PBE+rVV10L gives a neutral Mo vacancy in NbMoSe2Te2 [P-6m2] (24-atom cell) a density of states within about 0.4 eV of the Fermi energy of 0.667 states/eV per atom. AM05 predicts that Ga7InSe8 [P-42m, tetragonal] (remark: doubtful: it includes the strain energy of another functional's geometry) has a ΔH_f of -0.43 eV atom⁻¹. LDA gives a neutral Fe vacancy in LaFeSi [P4/nmm] (24-atom cell, from the pure elements) (remark: doubtful: it includes the strain energy of another functional's geometry) a formation energy of 1.74 eV. PBE predicts that the (11-20) surface of PdPtTe2 [P-3m1] (8.4 Å film) has a work function φ of 4.65 eV. PET-OMat-S (machine-learned potential) predicts that Pb4Sn2S4TeSe [Amm2] (remark: doubtful: the cell and its end members may not have kept one structure) has an energy of mixing ΔE_mix (reference states: Pb2SnS2Te and Pb2SnS2Se, both in space group I4mm) of 8.502 meV/atom. As measured, Mg (P63/mmc) has a mean surface energy of 0.79 J/m². PET-MAD-S 1.6 (machine-learned potential) gives the (10-10) surface of hcp Mg [P63/mmc] (22.0 Å film) a surface energy of 0.69 J/m². MACE-MPA-0 (machine-learned potential) gives a bismuth atom occupying a tellurium lattice site in Pb2TeS [P4/mmm, tetragonal] (1 in 8) a substitution energy E_sub of 1.32 eV. PBE+D3(BJ) predicts that a nanosheet of Pt3Se5S [R3, rhombohedral] (2 layers) (remark: doubtful) has a CBM depth below vacuum of 4.77 eV. LDA gives Cu4ScY3 [Im-3m, cubic] a volume per atom of 18.2 Å³ per atom. PBEsol predicts that Pb substituting for As (8-fold site) in Hf2SiAs3 [P-4m2] (1 in 12) has a substitution energy E_sub of 2.28 eV. PBEsol gives WTaSi4 [Cmmm, orthorhombic] a volume per atom of 13.9 Å³ per atom. PET-OMat-S (machine-learned potential) gives Cd3SSeTe [P3m1, trigonal] a compression modulus of 43 GPa. LDA gives the (10-10) face of Sn3SSe2 [P-3m1, trigonal] (7.2 Å film) a CBM depth below vacuum of 4.66 eV. LDA predicts that SnZrS2Se2 [Pm, monoclinic] has a density of states within about 0.2 eV of the Fermi energy of 0.198 states/eV per atom. PBEsol gives a neutral arsenic-on-antimony antisite (site 2 of 2) in Ga4PAsSb2 [P3m1, trigonal] (32-atom cell) a calculated ε(lowest unoccupied) − ε(highest occupied) of 0.000 eV. PBE predicts that the (100) face of Cu5Ni [C2/m, monoclinic] (12.2 Å film) has a density of states within about 0.2 eV of the Fermi energy of 0.456 states/eV per atom.